An Al-for-Pb substitution (Al_Pb) in tetragonal PbTiO3 (P4mm, tetragonal) was studied in r2SCAN with HSE06 band edges (remark: a further charge may be stable; this method missed its lab check), where its highest stable charge equals 1 e and its lowest stable charge equals 0.00 e.

the gas-phase ion-pair formation e⁻ + MoO(acac)2 → MoO(acac)⁺ + acac⁻ + e⁻ (acac: acetylacetonato) was studied in ωB97M-V//ωB97X-D3(BJ) (remark: not checked against measurements), where its thermochemical threshold energy at 0 K equals 8.20 eV.